Calculated properties

harmonic transition-state theory on r2SCAN+rVV10//rev-vdW-DF2 gives the dissociation of adsorbed Si₃H₈ into adsorbed SiH₃SiH₂SiH₂ and H on the F-covered, Si-terminated Mo₃Si(110) surface (14.8 F nm⁻²) (1.35 nm² cell) (remark: the same calculation in rev-vdW-DF2 missed its lab check on clean surfaces' barriers; the surface itself rearranges; the layer rearranges into a lower form than its reference; it may split as it lands; the layer has a lower arrangement that the search missed; counts from the reactant's rearranged layer; the top may be too high, as its layer is in a higher form than the reactant's; may include a further rebuilding of the surface) a log10(k1/s⁻¹), forward step, T = 200 °C of 7.1, a log10(k1/s⁻¹), forward step, T = 300 °C of 7.7 and a log10(k1/s⁻¹), forward step, T = 400 °C of 8.2.
r2SCAN+rVV10 on rescaled rev-vdW-DF2 geometries gives Pd in place of one Si atom 0.4 Å below the Sc-terminated ScSi(010) surface (axes c < a < b) (remark: the same calculation in rev-vdW-DF2 missed its lab check on pure metals) an energy to replace one silicon atom with palladium using the elemental solids as reservoirs of 0.28 eV.
rev-vdW-DF2 gives a single H-MoTe₂ sheet on a polar single sheet of Ga₂Te₃ in the α-In₂Se₃ structure type (2×2 on √3×√3 cells, rotated by 30°, the polar layer strained to fit, the polar layer's dipole towards H-MoTe2, which lies on its fourfold side) (remark: not checked against measurements; rough, as the gap is nearly or fully closed) a valence band offset (H-MoTe2's edge minus the polar layer's) of -0.637 eV, a valence band edge of H-MoTe2 relative to the vacuum below the polar layer of -5.783 eV, a conduction band offset (H-MoTe2's edge minus the polar layer's) of 0.459 eV and a conduction band edge of H-MoTe2 relative to the vacuum below the polar layer of -4.636 eV.
r2SCAN gives an O atom (bonded to 1 In, 1 Ga and 1 Zn; 3.25 Å from the defect) at an O vacancy with one H 2.2 Å away (charge -1; as H on metal; the missing O was bonded to 3 In and 1 Ga; the metals nearest to the vacant site are Ga at 1.6 Å, In at 2.2 Å, In at 2.5 Å, In at 2.5 Å and Ga at 3.4 Å) in a-InGaZnO (In:Ga:Zn = 2:1:2) (remark: such values missed their lab check; a learned potential made the glass; it may ionize in a larger cell; metals trap two of the electrons, and in HSE06 such forms are almost never as stable as charge +1) a nuclear quadrupole coupling constant C_Q of ¹⁷O of 5.07 MHz and an EFG tensor asymmetry of 0.18.
PBEsol (partly with r2SCAN force constants) + T-matrix and Boltzmann transport gives interstitial Fe in wurtzite gallium nitride (charge +3, 5 unpaired electrons, no free-carrier scattering, 1e20 defects/cm³, 300 K, relaxation-time approximation) (remark: the same calculation in r2SCAN missed its lab check on dopants that give free carriers; the defect's scattering is probably a little low; leaves out scattering by the defect's spin or reorientation) a 50% accumulation frequency of the lattice thermal conductivity of 1.7 THz and a MFP below which phonons contribute 50% of the lattice thermal conductivity of 1300 nm.
BEEF-vdW on rev-vdW-DF2 geometries predicts that an ordered monolayer of the thiol C10H5F17S (R-SH → RS* + ½ H2, R = 1H,1H,2H,2H-perfluorodecyl) on pristine Pd(111) (2.54 molecules per nm², 1 per cell) (remark: not checked against measurements; r2SCAN+rVV10's magnetism here may be an artefact) has a per-molecule reaction energy ΔEr (from the uncoated surface and gaseous reactant, ΔEr < 0 favorable) of -1.94 eV and a bare-substrate work function of 5.47 eV.
collision-limit rate theory on PBE0-D3(BJ)//ωB97X-D3(BJ) predicts that the reaction of ScBr₃ with CH₃SH to form Sc(CH₃S)Br₂ and HBr in the gas phase (remark: the same calculation in ωB97M-V missed its lab check on rates; no saddle was found, and the real rate may be far lower) has a log10 of an upper limit on the rate constant (cm³ molecule⁻¹ s⁻¹) at 100 °C in the high-pressure limit of -20.0, a log10 of an upper limit on the rate constant (cm³ molecule⁻¹ s⁻¹) at 200 °C in the high-pressure limit of -17.8, a log10 of an upper limit on the rate constant (cm³ molecule⁻¹ s⁻¹) at 300 °C in the high-pressure limit of -16.4 and a log10 of an upper limit on the rate constant (cm³ molecule⁻¹ s⁻¹) at 400 °C in the high-pressure limit of -15.4.
ωB97M-V//r2SCAN+rVV10 predicts that BCl₃ adsorbed on Ge(100)-(2×1) with one SH and one H per dimer, all SH on the same side of the row (coverage 0.78 per nm², intact) (remark: not checked against measurements) has an adsorption energy (negative if bound) of -0.74 eV.
r2SCAN gives an O vacancy with added N near the interface of SiO₂ on the (001) surface of Si (model 3) (0.4 Å into the amorphous SiO2 from interface 1) (remark: one site in one model; the defect moves or rebonds away from this site; its rebonding leaves an atom further out short of a bond; the same calculation in HSE06 missed its lab check) an ε(+1/0) − E_VBM, Si of 0.52 eV.
HISS + one-dimensional multiphonon theory with HSE06 coupling gives interstitial N in HZO [#7] (net spin 0 μB at charge +1 and 1 μB at charge 0) (remark: a lower electronic state was found; one vibration describes it poorly; the carrier changes its orbital on the way; the host also self-traps holes; such values missed their lab check badly, and real capture can be far faster) a hole trapping cross-section at 300 K, direct multiphonon mechanism, trap charge 0 before capture of 2.1e-18 cm².
rev-vdW-DF2 gives the band of the O-H stretch of weakly hydrogen-bonded OH bonded to two Al (the lower in wavenumber of 2 such; one mode per cell) at the reacting site before the step O-SiMe3* + TiCl4 → O-TiCl3* + SiMe3Cl (earlier: SiMe3(NMe2) binds at O-H and loses NMe2 as HNMe2) on hydroxyl-terminated α-Al₂O₃(0001) (15.3 μ-OH/nm²) (1.4 nm² cell) (remark: not checked against measurements) an infrared intensity per cell for polarization perpendicular to the surface of 4.8 km/mol.
HSE06-D3(BJ)//r2SCAN+rVV10 with a ωB97M-V cluster correction predicts that the reaction H* + H* → H2(g) (recombinative desorption) at neighbouring atoms of two dimers in one row (Ge-H and Sn-H) on H-covered Ge(001)-2×1 (2.56 nm² cell) (remark: r2SCAN+rVV10 missed its lab check on barriers) has an activation energy of 1.90 eV and a reverse barrier height with respect to the products in their adsorbed state of 0.59 eV.
rev-vdW-DF2 gives POF₃* → PF₂O* + F* on Rh(100) (remark: this method missed its lab check) an energy barrier for the surface reaction from the adsorbed initial state of 0.20 eV and a saddle-point energy with respect to the gaseous reactant of -0.62 eV.
HSE06 predicts that N replacing O near the interface of an amorphous HfO₂ layer on amorphous InGa₃Zn₂O₈ (0.6 Å into the amorphous InGa3Zn2O8 from interface 1, at a site bonded to 1 Ga + 1 Hf + 1 Zn) (remark: one site in one model; a metastable level; the glass itself may hold the carrier; includes a wider rearrangement of the stack; not converged with the cell's size; this method missed its lab check) has a (+4/+3) charge transition level above the VBM of amorphous InGa₃Zn₂O₈ of 2.03 eV, a trap level (+4/+3) below EC of a-InGa₃Zn₂O₈ of 0.83 eV, a (+4/+3) charge transition level above the VBM of amorphous HfO₂ of 1.48 eV and a trap level (+4/+3) below EC of a-HfO₂ of 4.07 eV.
a mean-field microkinetic model on r2SCAN+rVV10//rev-vdW-DF2 (worse than guessing on published processes) gives two-step thermal ALD of TiSi₂ (Ti(C₆H₆)₂ → SiH₃CH₃) on the Si-terminated (021) face of C49-TiSi₂ (axis convention a < c < b) (doses: 10 Pa for 2 s then 100 Pa for 10 s, with 5 s purges) (remark: this model missed its lab check; growth from the precursor alone may be false; the model has no sink for the precursor's carbon, so any that stays limits growth; no growth of TiSi2, with solid SiC favoured; that may be false, as this functional puts deposition too far uphill; not yet steady) a net Si GPC at 400 °C of 0.00 atoms/nm² and a net Ti GPC at 400 °C of 0.00 atoms/nm².
binary-encounter-Bethe (BEB) theory on Hartree-Fock orbitals with an ωB97M-V threshold predicts that gaseous CrOCl2 (name: dichlorooxochromium) (remark: not checked against measurements; its ionization threshold is unsure) has a total electron-impact ionization cross section at 12 eV of 0.0515 Å² and a total electron-impact ionization cross section at 15 eV of 0.978 Å².
r2SCAN on r2SCAN+rVV10 geometries gives a C atom (in C11H13Hf; bonded to H, 2 C and Hf; one of 10 alike) of reacted HfCp2Me2 (split into C11H13FHf (with F from the slab, with no bond to the surface) and CH3 (on Si)) on β-Si₃N₄(0001) with 6.0 F and 6.0 NH per nm² (coverage 0.67 per nm²) (remark: other products may be lower) a C Bader charge (ground state) of -0.08 e, a final-state Bader charge of C, including the core-hole charge of -1.27 e, a Bader electrons gained by the adsorbate upon core-hole creation (overestimates the charge transfer) of 0.08 and a range of initial-state C 1s core-level shifts among like atoms (max − min) of 0.28 eV.
optB88-vdW//rev-vdW-DF2 predicts that CNH(ads) → CN(ads) + H(ads) on Al/Cu-terminated η2-CuAl(001) in the b < c < a axis setting (remark: the same calculation in rev-vdW-DF2 missed its lab check) has an energy barrier for the surface reaction from the adsorbed initial state of 0.81 eV.
optB86b-vdW predicts that a bilayer of GaSe-type GaInTe2 (Te-In-Ga-Te from the bottom) on GaSe-type GaInTe2 (Te-Ga-In-Te from the bottom) in AbbA AccA stacking (sites lettered from the bottom, anions in capitals) (remark: not checked against measurements; sensitive to the choice of valence shells) has an energy difference from the AbbA BaaB stacking of 95.76 meV per unit cell and an interlayer separation measured between the facing planes of atoms of 4.084 angstrom.
DD-PBE0 on HSE06 geometries predicts that a Si-vacancy complex (V_C–Si_C) in carbon [#227] (charge +1, spin 1/2, about C2h symmetry, nucleus: C with 3 C at 1.52 to 1.54 Å and 1 Si at 1.98 Å, with the most spin, mean of 2 alike) has an isotropic ¹³C hyperfine coupling constant of 65.5 MHz, a dipolar part of the ¹³C hyperfine interaction, (A∥ − A_iso)/2 of 21.8 MHz and a ∫(ρ↑ − ρ↓) dV over the atom's Voronoi cell of 0.186 electrons.
r2SCAN+rVV10//rev-vdW-DF2 gives the reaction CH₃CH₂I* → C₂H₅* + I* on Ru(0001) precovered with 0.6 p-cymene per nm² (1.59 nm² cell, cymene: p-cymene) (remark: the same calculation in rev-vdW-DF2 missed its lab check on clean surfaces' barriers; any barrier to entering the layer is left out) a saddle-point energy with respect to the gaseous reactant of -1.11 eV.
HSE06 ΔSCF on r2SCAN geometries gives an O atom (neighbours Ga at 1.86 Å (which has 4 O), Zn at 1.93 Å (4 O), Zn at 2.10 Å (4 O), Ga at 2.14 Å (3 O); 2.77 Å from the defect) at an O vacancy holding one H (charge -1; as H on metal; the missing O was bonded to 3 Ga; nearest metals Ga at 1.5 Å, Ga at 1.9 Å, Ga at 2.0 Å, Zn at 2.5 Å and Zn at 3.4 Å) in a-Ga-Zn-O (cation ratio Ga:Zn = 1:2) (remark: not checked against measurements; a learned potential made the glass; it may ionize in a larger cell; metals trap two of the electrons, and in HSE06 such forms are almost never as stable as charge +1; without the cell's charged background, about 0.2 eV higher per unit of positive charge) an O 1s XPS binding energy shift vs. the mean over O atoms in the defect-free film of -0.46 eV.
ωB97M-V//ωB97X-D3(BJ) predicts that the pre-reactive complex of the abstraction PtCl₂(CO)₂ + GeH₃ → PtCl(CO)₂ + GeH₃Cl in the gas phase (doublet) (remark: not checked against measurements; strong spin-orbit coupling is left out) has an enthalpy change from the free reactants at 298 K of -45.1 kJ/mol.
r2SCAN gives an O atom (bonded to 1 In and 3 Zn; 3.99 Å from the defect) at an O vacancy holding one H (charge -1; as H on metal; the missing O was bonded to 2 In and 2 Zn; nearest metals In at 1.7 Å, Zn at 1.9 Å, In at 2.1 Å, Zn at 2.4 Å and Ga at 3.4 Å) in a-InGaZnO₄ (cooling rate 3 K/ps) (remark: not checked against measurements; a learned potential made the glass; it may ionize in a larger cell; metals trap two of the electrons, and in HSE06 such forms are almost never as stable as charge +1; without the cell's charged background, about 0.2 eV higher per unit of positive charge; with the core hole its sign may differ) an initial-state O 1s core-level shift (CLS) from the mean O binding energy in the defect-free film of -0.19 eV and an O 1s binding energy shift in the initial-state approximation, relative to the same atom without the defect of -0.18 eV.